Computed values

Formula & Space group & Case & Functional & Result \\
\hline
Mo3Al2C & P4132 & - & GGA-PBEsol & net magnetic moment μ 0.00 Bohr magnetons per atom \\
Gd$_2$HgO$_4$ & C2/m, No. 12 & - & HSE06 hybrid DFT & calculated minimum vertical gap between the valence and conduction bands 3.78 eV; calculated E$_{gap}$ with SO coupling 3.70 eV \\
(111) B-tantalum(V) oxide surface & - & - & r2SCAN meta-GGA & ionization energy 7.62 eV \\
anti-Ruddlesden–Popper As$_2$Ca$_4$O & - & - & an optimally tuned hybrid with spin-orbit coupling & calculated band gap 2.25 eV \\
FeIr$_5$ & C2/m, No. 12 & - & r2SCAN meta-GGA & maximum magnetic moment on an individual atom 3.17 μ_B; volume magnetization μ$_{0M}$ 0.00 T; abs(P(E$_F$)) 0.00 %; energy of the lowest non-ferromagnetic order relative to the ferromagnetic state -61 meV per magnetic atom \\
AsCaPPd$_2$ & I4/mmm, No. 139 & - & r2SCAN meta-GGA & net magnetic moment μ 0.00 Bohr magnetons per atom \\
TlSe-type thallium indium telluride & - & - & r2SCAN+rVV10 & ρ$_{calc}$ 7.23 g cm⁻³; E$_{hull}$ (compound itself excluded from the hull) -78 meV per atom; cohesive energy E$_c$ 2.96 eV/atom \\
Ba$_3$Bi$_4$O$_{12}$ & Im$\bar{3}$m, No. 229 & - & r2SCAN meta-GGA & net magnetic moment μ 0.00 Bohr magnetons per atom \\
Cu$_2$Ga$_3$Hf$_3$ & Cmcm, No. 63 & - & r2SCAN meta-GGA & crystal elongation from the Wulff construction 1.07; flatness of the crystal's equilibrium form 1.06; dominant facet family's share of the equilibrium crystal shape (ECS) area 22 %; Wulff-shape surface energy Σγ_hkl A$_{hkl}$/ΣA_hkl 1.877 J/m2; energy of formation for a particle 5 nanometres in size -0.230 eV/atom; Wulff shape sphericity Ψ 0.96 \\
NdMn4Si2 & P42/mnm & (100) surface & r2SCAN meta-GGA & electron work function 4.52 eV \\
BiCsTe$_2$ & R$\bar{3}$m, No. 166 & - & HSE06 hybrid DFT & calculated band gap 1.59 eV \\
copper manganese arsenide & Pnma, No. 62 & interstitial beryllium (Be$_\text{i}$) & r2SCAN meta-GGA & lattice volume expansion due to a single beryllium interstitial 9.7 Å^3; change in total magnetic moment of the cell on adding one Be atom 0.54 μ_B \\